{"compound": "w-boron nitride", "system": "Zn on the B site, 1 out of 24", "method": "WC", "remark": "doubtful: it includes the strain energy of another functional's geometry", "substitution energy E_sub [eV]": 6.9}